DFT results

amorphous In-Ga oxide (In:Ga = 3:1), O atom (neighbours In at 2.07 Å (which has 5 O), In at 2.08 Å (5 O), In at 2.11 Å (5 O); 2.34 Å from the defect) at interstitial H (charge -1; as H on metal; nearest metals In at 1.8 Å, In at 2.1 Å, In at 2.3 Å, In at 2.8 Å and In at 3.5 Å) / LAK ΔSCF on r2SCAN geometries (remark: not checked against measurements; a learned potential made the glass; usually not the lowest form at this charge; without the cell's charged background, about 0.2 eV higher per unit of positive charge) / O 1s core-level binding energy shift relative to the O average in the defect-free film -0.17 eV
a-InGaO (In:Ga = 1:5), O atom (neighbours Ga at 1.88 Å (which has 3 O), Ga at 1.91 Å (5 O), In at 2.03 Å (6 O); 3.67 Å from the defect) at an O vacancy holding one H (charge -1; as H on metal; the missing O was bonded to 3 Ga; nearest metals Ga at 1.4 Å, Ga at 1.9 Å, Ga at 2.0 Å, Ga at 3.2 Å and Ga at 3.5 Å) / LAK ΔSCF on r2SCAN geometries (remark: not checked against measurements; a learned potential made the glass; metals trap two of the electrons, and in HSE06 such forms are almost never as stable as charge +1; without the cell's charged background, about 0.2 eV higher per unit of positive charge) / O 1s core-level binding energy shift relative to the O average in the defect-free film -0.52 eV
HfZrO4 (Pc, no. 7), Ga-Ga pair (Ga_Hf–Ga_Hf), polar orthorhombic phase, Hf and Zr in alternate (001) planes, charge -2, atom: O with 1 Ga at 1.92 Å and 2 Zr at 2.02 to 2.16 Å, 1.9 Å from the defect / HSE06 ΔSCF on r2SCAN geometries (remark: such values missed their lab check) / O 1s binding energy shift with respect to the corresponding site in the pristine bulk -1.08 eV / O 1s core-level shift with respect to the site-averaged pristine bulk value -0.84 eV
cubic Y2O3, Al-H pair (Al_Y–H_i), charge +1, on the Y site with 6 O at 2.25 to 2.33 Å, atom: O with 1 H at 0.99 Å, 3 Y at 2.34 to 2.46 Å, 1 Al at 2.79 Å and 1 O at 2.79 Å, 1.0 Å from the defect / HSE06 ΔSCF on r2SCAN geometries (remark: such values missed their lab check) / O 1s binding energy shift with respect to the pristine bulk 2.17 eV
amorphous In-Ga-Zn oxide (In:Ga:Zn = 2:1:1), O atom (of those within 4 Å) whose 1s level changes most at interstitial H (charge -1) / r2SCAN ΔSCF (remark: not checked against measurements; a learned potential made the glass; without the cell's charged background, about 0.2 eV higher per unit of positive charge; some sites aren't minima in HSE06; some sites include a lasting rearrangement of the glass; most sites probably have a lower form) / mean O 1s binding energy of the 4 sites bound to 1 In, 1 Ga and 1 Zn minus that of all O atoms in the defect-free film -0.32 eV
Ru(0001) (clean surface), O atom (bonded to C, and to Ru of the surface) of intact adsorbed Ru(acac)3, coverage 0.63 per nm² / PBEsol ΔSCF on r2SCAN+rVV10 geometries (remark: not checked against measurements; partly dissociated, with a bond stretched by over 18%) / XPS chemical shift of O 1s vs. O bonded to 2 H in H2O(g) (adsorbate-free surface work function added) -3.98 eV
amorphous In-Ga-Zn oxide (In:Ga:Zn = 1:3:6), O atom (neighbours Zn at 1.92 Å (which has 3 O), Zn at 1.96 Å (4 O), Zn at 2.03 Å (3 O), In at 2.35 Å (5 O); 2.66 Å from the defect) at an O vacancy (charge 0; the missing O was bonded to 1 Ga and 3 Zn; nearest metals Zn at 1.4 Å, Ga at 1.6 Å, Zn at 2.4 Å, Zn at 2.6 Å and Zn at 3.3 Å) / r2SCAN ΔSCF (remark: not checked against measurements; a learned potential made the glass; includes a lasting rearrangement of the glass) / O 1s core-level binding energy shift relative to the O average in the defect-free film -0.22 eV
monoclinic HfO2 (P21/c, no. 14), Si-Y pair (Si_Hf–Y_Hf), charge -1, atom: O with 1 Si at 1.64 Å, 1 Hf at 2.22 Å and 1 Y at 2.33 Å, 1.6 Å from the defect / PBEsol ΔSCF on r2SCAN geometries (remark: such values missed their lab check) / O 1s binding energy shift with respect to the corresponding site in the pristine bulk 0.36 eV / O 1s core-level shift with respect to the site-averaged pristine bulk value 0.12 eV
amorphous In-Ga-Zn oxide (In:Ga:Zn = 2:3:1), O atom (of a hydroxyl; neighbours Ga at 1.89 Å (which has 5 O), In at 2.10 Å (6 O), Zn at 2.27 Å (5 O); H at 0.990 Å; 0.99 Å from the defect) at interstitial H (charge +1; as a hydroxyl; nearest metals Ga at 2.4 Å, Ga at 2.5 Å, Ga at 2.6 Å, In at 2.8 Å and Zn at 2.8 Å) / HSE06 ΔSCF on r2SCAN geometries (remark: a learned potential made the glass; without the cell's charged background, about 0.2 eV higher per unit of positive charge) / O 1s core-level binding energy shift relative to the O average in the defect-free film 1.22 eV
SiO2 on Si(001), O atom (bonded to 2 Si at 1.60 to 1.66 Å with an angle of 136°; 3.4 Å from the defect's centre; 0.6 Å into the Si from the interface) at a Si dangling bond (backed by three Si, a model of the Pb1 centre) with As in place of the Si (charge 0; 0.5 Å into the Si from the interface) in a stack / HSE06 ΔSCF (remark: atoms' shifts narrowly missed their lab check; one small model of the interface; includes this model's interface dipole) / O 1s CLS vs. mean BE inside defect-free a-SiO2 -1.48 eV
orthorhombic Hf0.5Zr0.5O2(100) on amorphous SiO2, O atom (bonded to 1 Si at 1.64 Å, 1 Zr at 2.18 Å and 1 Hf at 2.27 Å; 2.9 Å from the defect's centre; 0.1 Å into the orthorhombic Hf0.5Zr0.5O2 from the interface) at an O vacancy with added Cl (charge -1; 0.1 Å into the amorphous SiO2 from the interface) in a stack / r2SCAN ΔSCF on HSE06 geometries (remark: atoms' shifts narrowly missed their lab check; one small model of the interface; the alloy is an ordered stand-in; includes a wider rearrangement of the stack; atoms move off their sites) / O 1s core-level shift relative to the same atom in the defect-free structure -2.18 eV
a-InGaO (In:Ga = 2:1), O atom (neighbours In at 2.14 Å (which has 6 O), In at 2.16 Å (5 O), In at 2.17 Å (6 O), In at 2.27 Å (5 O); 2.53 Å from the defect) at an O vacancy holding two H (charge 0; as two H on metals; the missing O was bonded to 1 In and 2 Ga; nearest metals Ga at 2.0 Å, Ga at 2.1 Å, In at 2.4 Å, In at 2.9 Å and Ga at 3.6 Å) / r2SCAN ΔSCF (remark: not checked against measurements; a learned potential made the glass) / O 1s core-level binding energy shift relative to the O average in the defect-free film -0.02 eV